Simulation summary

When the reaction CH2CCH* → CHCCH* + H* on Mo/Si-terminated tetragonal MoSi2(110) is calculated with optB88-vdW//rev-vdW-DF2 (remark: the same calculation in rev-vdW-DF2 missed its lab check), the forward barrier E_a,fwd, referenced to the adsorbed reactant is 0.84 eV.
We ran r2SCAN+rVV10//rev-vdW-DF2 on the reaction Rh(acac)(CO)2* → Rh(CH3C(O)CHC(CH2)O)(CO)2* + H* on Rh(111) precovered with 15.9 Zn per nm² (1.57 nm² cell, acac: acetylacetonate) (remark: the same calculation in rev-vdW-DF2 missed its lab check on clean surfaces' barriers; the slab's lower magnetic state isn't used) and found that its forward barrier E_a,fwd, referenced to the adsorbed reactant is 1.24 eV and its transition-state energy referenced to the vapor-phase reactant is 0.10 eV.
When the dissociation of adsorbed CH3CH(CH3)NCHCHNC(CH3)CH3 into adsorbed CH3CH(CH3)NCHCHNC(CH2)CH3 and H on Ni/Si-terminated NiSi(010) (b < a < c setting) is calculated with optB88-vdW//rev-vdW-DF2 (remark: the same calculation in rev-vdW-DF2 missed its lab check), the forward barrier E_a,fwd, referenced to the adsorbed reactant is 0.98 eV.
When the elementary step CH3CH(CH3)OH* → CH3CH(CH3)O* + H* on Br-covered Mo(110) with 5.3 preadsorbed Br atoms per nm² (periodic surface cell of 1.12 square nanometres) is calculated with r2SCAN+rVV10//rev-vdW-DF2 (remark: the same calculation in rev-vdW-DF2 missed its lab check on clean surfaces' barriers; the layer rearranges into a higher form than its reference, and a lower one may exist), the forward barrier E_a,fwd, referenced to the adsorbed reactant is 0.50 eV.
We ran rev-vdW-DF2 on RuCl2(CO)3* → RuCl(CO)3* + Cl* over Al-terminated RuAl(100) in the presence of 5.6 CH3 per nm² (periodic surface cell of 1.07 square nanometres) (remark: this method missed its lab check on clean surfaces' barriers; the layer rearranges into a higher form than its reference, and a lower one may exist) and found that its forward barrier E_a,fwd, referenced to the adsorbed reactant is 0.48 eV.
When the reaction Cu(hfac)* → Cu* + hfac* on Al/Cu-terminated η2-CuAl(001) (axes b < c < a) (hfac: hexafluoroacetylacetonate) is calculated with r2SCAN+rVV10//rev-vdW-DF2 (remark: the same calculation in rev-vdW-DF2 missed its lab check), the forward barrier E_a,fwd, referenced to the adsorbed reactant is 1.15 eV.
When the reaction Ru(cymene)(tmm)* → Ru(cymene)* + tmm* on Ru(0001) precovered with 7.5 NH per nm² (1.59 nm² cell, cymene: p-cymene, tmm: trimethylenemethane) is calculated with r2SCAN+rVV10//rev-vdW-DF2 (remark: the same calculation in rev-vdW-DF2 missed its lab check on clean surfaces' barriers; the layer has a lower arrangement that the search missed; the layer rearranges into a lower form than its reference; only an estimate, as no saddle converged), the forward barrier E_a,fwd, referenced to the adsorbed reactant is 2.51 eV and the transition-state energy referenced to the vapor-phase reactant is 1.33 eV.
We ran rev-vdW-DF2 on the reaction SiH* → H* + Si* on Si-terminated Mo3Si(110) precovered with 4.4 Cl per nm² (periodic surface cell of 1.35 square nanometres) (remark: this method missed its lab check on clean surfaces' barriers) and found that its forward barrier E_a,fwd, referenced to the adsorbed reactant is 0.44 eV and its activation energy of the reverse reaction from the separately adsorbed products is 0.22 eV.
When the reaction Ir(cyclo[CH2CH2CHCHCH2CHCHCH])(EtCp)* → Ir(EtCp)* + cyclo[CH2CH2CHCHCH2CHCHCH]* on Ir(100) is calculated with r2SCAN+rVV10//rev-vdW-DF2 (remark: the same calculation in rev-vdW-DF2 missed its lab check; an adsorbate's ring lies on the surface, and has nearly left its metal; DFT didn't follow the whole path), the forward barrier E_a,fwd, referenced to the adsorbed reactant is 1.34 eV.
When the loss of one H atom from adsorbed CH2NH2 to the Si/Ti-terminated Ti5Si3(0001) surface, leaving CHNH2* and H* is calculated with rev-vdW-DF2 (remark: this method missed its lab check; the program warned about an electronic state; the barrier may be too low, as DFT didn't follow the whole path), the forward barrier E_a,fwd, referenced to the adsorbed reactant is 0.97 eV.
When the reaction HiPr-amd* → iPr-amd* + H* on Al-terminated Ni2Al3(10-11) (HiPr-amd: N,N'-diisopropylacetamidine, iPr-amd: N,N'-diisopropylacetamidinate) is calculated with RPBE//rev-vdW-DF2, the forward barrier E_a,fwd, referenced to the adsorbed reactant is 1.11 eV and the transition-state energy referenced to the vapor-phase reactant is 0.65 eV.
We ran optB88-vdW//rev-vdW-DF2 on the reaction Ni(Cp)* → Ni* + (Cp)* on Al-terminated NiAl(100) (remark: the same calculation in rev-vdW-DF2 missed its lab check; a much lower path may exist; the saddle is mainly another motion than the bond's breaking) and found that its forward barrier E_a,fwd, referenced to the adsorbed reactant is 0.91 eV.
We ran RPBE//rev-vdW-DF2 on the reaction TiCl4* → TiCl3* + Cl* on Al-terminated γ-TiAl(110) precovered with 8.8 Cl per nm² (periodic surface cell of 1.37 square nanometres) (remark: the surface itself rearranges; the layer has a lower arrangement that the search missed; the layer rearranges into a higher form than its reference, and a lower one may exist; the search may have missed a lower arrangement of the layer; may include a further rebuilding of the surface; the layer is metastable; only an estimate, as no saddle converged; the reactant is unbound in this method, so this means little) and found that its forward barrier E_a,fwd, referenced to the adsorbed reactant is 3.95 eV.
When the reaction Zr(CH3O)(MeCp)2(CH3)* → Zr(CH3O)(MeCp)2(CH2)* + H* on Al-terminated D023-ZrAl3(110) is calculated with RPBE//rev-vdW-DF2 (remark: the reactant is unbound in this method, so this means little), the forward barrier E_a,fwd, referenced to the adsorbed reactant is 0.89 eV.
When the splitting of surface-bound Si2Cl6 into adsorbed SiCl2SiCl3 and one chlorine adatom on the silicon-terminated (10-12) face of NbSi2 precovered with 13.7 fluorine atoms per square nanometer (periodic surface cell of 1.53 square nanometres) is calculated with r2SCAN+rVV10//rev-vdW-DF2 (remark: the same calculation in rev-vdW-DF2 missed its lab check on clean surfaces' barriers; the surface itself rearranges; may include a further rebuilding of the surface), the forward barrier E_a,fwd, referenced to the adsorbed reactant is 2.26 eV and the transition-state energy referenced to the vapor-phase reactant is 1.66 eV.
When the reaction Al(CH3CH(CH2)CH3)(acac)* → Al(CH3CH(CH2)CH3)* + acac* on Al/Cu-terminated θ-CuAl2(101) (acac: acetylacetonate) is calculated with optB88-vdW//rev-vdW-DF2 (remark: the same calculation in rev-vdW-DF2 missed its lab check), the forward barrier E_a,fwd, referenced to the adsorbed reactant is 1.42 eV.
We ran RPBE//rev-vdW-DF2 on HfH(NH)Cl* → HfHCl* + NH* on Hf/N-terminated HfN(100) and found that its forward barrier E_a,fwd, referenced to the adsorbed reactant is 2.36 eV.
When the reaction Ti(CH3CH(CH3)O)4* → Ti(CH3CH(CH3)O)3* + CH3CH(CH3)O* on Si/Ti-terminated C54-TiSi2(131) (axes a < b < c) is calculated with r2SCAN+rVV10//rev-vdW-DF2 (remark: the same calculation in rev-vdW-DF2 missed its lab check; the barrier may be too low, as DFT didn't follow the whole path), the forward barrier E_a,fwd, referenced to the adsorbed reactant is 0.21 eV and the transition-state energy referenced to the vapor-phase reactant is -3.79 eV.
When the dissociation of adsorbed CH2N(CH2)CH2 into adsorbed CH2N(CH)CH2 and H on Pt(111) is calculated with rev-vdW-DF2 (remark: this method missed its lab check), the forward barrier E_a,fwd, referenced to the adsorbed reactant is 1.59 eV.